Simulation summary

Ta2MoN3 in P-62c by LDA => formation enthalpy -1.21 eV per atom
rhombohedral cesium yttrium indium bromide (CsYIn2Br6) in R3, No. 146 by LDA (remark: doubtful: it relaxed to a cell whose proportions differ from the given one's by over 8%) => formation enthalpy -1.67 eV per atom
tetragonal titanium vanadium carbide (Ti4VC4) in I4/m, No. 87 by HSE06 => formation enthalpy -0.91 eV per atom
orthorhombic intermetallic BeZr in Cmcm, No. 63 by SCAN => formation enthalpy -0.09 eV per atom
triclinic As1 In3 Se4 Zn1 in P1, No. 1 by r2SCAN+D4 => formation enthalpy -0.66 eV per atom
tetragonal intermetallic NbRuAl2 in P4/mmm, No. 123 by revTPSS => formation enthalpy -0.49 eV per atom
tetragonal intermetallic HfTiHg in P4/nmm, No. 129 by optB88-vdW => formation enthalpy 0.00 eV per atom
monoclinic magnesium tin mercury telluride (MgSn2HgTe4) in P2/m, No. 10 by r2SCAN => formation enthalpy -0.37 eV per atom
cubic intermetallic Ti2WNi in Fm-3m, No. 225 by PET-OMat-S (machine-learned potential) => formation enthalpy -0.16 eV per atom
rhombohedral Ge2 In3 Sb3 Sn1 in R3, No. 146 by SevenNet-l3i5 (machine-learned potential) => formation enthalpy 0.05 eV per atom
cubic Ge5 Sb3 in Pm-3m, No. 221 by vdW-DF => formation enthalpy 0.24 eV per atom
cubic sodium lithium silver phosphide (NaLiAgP) in F-43m, No. 216 by LDA => formation enthalpy -0.35 eV per atom
monoclinic Al2 Au2 Se3 Te1 in C2, No. 5 by r2SCAN => formation enthalpy -0.52 eV per atom
Al6Ge5 in R-3c by PBEsol => formation enthalpy 0.04 eV per atom
tetragonal sodium cadmium tin telluride (Na2CdSnTe4) in I-4, No. 82 by LDA (remark: doubtful: it includes the strain energy of another functional's geometry) => formation enthalpy -0.43 eV per atom
hexagonal intermetallic GaZn5 in P-6m2, No. 187 by LDA (remark: doubtful: it includes the strain energy of another functional's geometry) => formation enthalpy 0.06 eV per atom